First-principles data

Within PBE0-D3(BJ), gaseous BMe2(nPr) is found to have a molecular dipole of 0.07 D, an orbital energy of the HOMO of -8.09 eV, a calculated HOMO/LUMO gap, ΔE_H-L of 7.87 eV, an E_ZPE of 446.7 kJ/mol, a standard molar entropy at 298 K of 389 J/(mol K) and a strongest infrared absorption peak, harmonic wavenumber of 1328 1/cm.
gaseous IrH(CH3O)(acac)(CO) (acac: acetylacetonate) was studied in ωB97X-D3(BJ), where its permanent electric dipole moment (μ) equals 3.50 D.
the germanium–osmium neutral-atom pair in isolation (lowest state found, a positive value means Os is the positive end of the dipole) was studied in scalar-relativistic r2SCAN, where its dipole at 0.35 Å internuclear separation equals 0.53 D, its dipole at 0.4 Å internuclear separation equals 1.53 D, its dipole at 0.45 Å internuclear separation equals -1.09 D, its dipole at 0.5 Å internuclear separation equals -2.00 D, its dipole at 0.6 Å internuclear separation equals -1.61 D and its dipole at 0.7 Å internuclear separation equals -1.34 D.
Within ωB97M-V without VV10//ωB97X-D3(BJ), gaseous RuCp(CO) (name: carbonyl(cyclopentadienyl)ruthenium) is found to have a magnitude of the dipole moment of 2.38 D.